Compound, Space group, System, Functional, Remark, Result
trigonal CaMn2Sb2, #164, -2.4% biaxial strain parallel to (0001), BLYP, -, cell volume per atom 26.5 Å3/atom
GeBi2Te4, -, "two-dimensional structure, +2% uniaxial strain along the shortest lattice vector", PW91, -, reciprocal of the direction-averaged inverse hole effective mass 0.697 mₑ
orthorhombic TiMnGa2, #65, -, PBE, doubtful: it includes the strain energy of another functional's geometry, formation energy from the elements -0.26 eV per atom
zinc-blende CdTe, F-43m, -1% uniaxial strain along [001], PET-OMAD-S (machine-learned potential), -, minimum optical phonon frequency ω_min at the Γ point (imaginary modes negative) 143.3 cm⁻¹
monoclinic BST50 (BaSrTi2O6), #6, +0.8% biaxial strain parallel to (100), PBEsol, -, electron effective mass 0.60 mₑ
CuBe4As3, P-6m2, -, AM05, -, D(E) averaged from about 0.2 eV below to about 0.2 eV above EF 0.343 states/eV per atom
rhombohedral yttrium orthoaluminate (YAlO3), #167, -, mBJ, -, calculated bandgap energy 6.12 eV
trigonal Zn2SSe, #156, -1.5% biaxial strain parallel to (0001), Stillinger-Weber (force field), -, "strain energy 4.355 meV per atom; average in-plane normal stress (+ tensile, − compressive) -2.241 GPa"
orthorhombic rubidium tetrachlorocuprate (Rb2CuCl4), #64, +2% biaxial strain parallel to (001), PBEsol, -, maximum distance from Rb to its first-shell neighbors 3.572 Å; out-of-plane strain normal to (001) -0.891 %
monoclinic SiGe5P8, #6, external pressure of 2 GPa, PET-MAD-S 1.6 (machine-learned potential), -, cell volume per atom 22.1 Å3/atom
tetragonal SnGe, #119, external pressure of 4 GPa, PBEsol+SOC, -, D(E) averaged from about 0.2 eV below to about 0.2 eV above EF 0.401 states/eV per atom; average Fermi velocity 13.00 10⁵ m/s
Sr2ScTaO6, P4/mmm, -, MACE-MPA-0 (machine-learned potential), -, bulk modulus K 153 GPa
orthorhombic Ge3Si7, #44, -0.8% biaxial strain parallel to (001), PBEsol, doubtful: the gap is so narrow that the bands may be inverted, electron effective mass 0.26 mₑ
hexagonal Zr2N2S, #194, -, PBE, -, G_Hill 72.63 GPa; Young's modulus (Voigt–Reuss–Hill average) 189.4 GPa; C11 264.8 GPa; C12 141.4 GPa; C13 96.38 GPa
γ-TiCu, P4/nmm, -, PBE, -, Fermi-level density of states 0.605 states/eV per atom; average Fermi velocity 3.781 10⁵ m/s
cadmium(II) iodide (CdI2), -, "two-dimensional structure, +1.5% equibiaxial in-plane strain", HSE06, -, ionisation energy 7.06 eV
monoclinic Ni4SiGe3, #6, +1% biaxial strain parallel to (001), PBE, -, cell volume per atom 13.5 Å3/atom
Cs2LiInCl4, P4mm, on the lattice of Cs2LiAgCl4, PW91, -, reciprocal of the direction-averaged inverse hole effective mass 1.229 mₑ
alpha-beryllia, -, "(10-10) biaxial strain, ε∥ = +2.4%, ε⊥ = 0", PBEsol, -, "strain energy 12.28 meV per atom; average in-plane normal stress (+ tensile, − compressive) 11.83 GPa"
monoclinic GeSi3C3Sn, #8, +0.75% biaxial strain parallel to (001), PBEsol, -, "D(E) averaged from about 0.2 eV below to about 0.2 eV above EF 0.128 states/eV per atom; strain energy 1.366 meV per atom; average in-plane normal stress (+ tensile, − compressive) 1.970 GPa"
hexagonal AuGaSeTe, #187, -, PBE+D3, -, calculated bandgap energy 0.00 eV
W4MoCAs4, P3m1, -, PET-MAD-S 1.6 (machine-learned potential), -, cell volume per atom 14.8 Å3/atom
tetragonal Mg3ZnS4, #123, -, optB88-vdW, -, cell volume per atom 17.8 Å3/atom
WMoO6, -, two-dimensional structure, HSE06, -, calculated bandgap energy 2.50 eV
YSc2N3, Immm, +1% uniaxial strain along [100], r2SCAN, -, minimum optical phonon frequency ω_min at the Γ point (imaginary modes negative) 140.1 cm⁻¹
calcite-type nickel(II) carbonate, -, +1% biaxial strain parallel to (0001), PBE, -, calculated bandgap energy 1.64 eV
cubic CaNbO3, -, -, r2SCAN, -, calculated bandgap energy 0.00 eV
thallium gallium telluride (TlGaTe2), -, "two-dimensional structure, uniaxial strain εyy = -0.75%, y in-plane and ⊥ shortest lattice vector", PET-OMat-S+D3(BJ) (machine-learned potential), -, strain energy 0.273 meV per atom; uniaxial stress (tension positive) -0.313 N/m
HgMnSi, F-43m, -, PBE, not the ground state, formation energy from the elements 0.57 eV per atom
Al4NAs3, R3m, -, GFN1-xTB (tight binding), -, cell volume per atom 19.2 Å3/atom
monoclinic Hf3Zr2TiN6, #8, +0.5% uniaxial deformation along [100], PBE, -, maximum distance from Ti to its first-shell neighbors 2.307 Å; avg. transverse strain εT -0.099 %
hexagonal HfMoN2, #187, -, LAK, -, D(E) averaged from about 0.2 eV below to about 0.2 eV above EF 0.214 states/eV per atom; average Fermi velocity 2.032 10⁵ m/s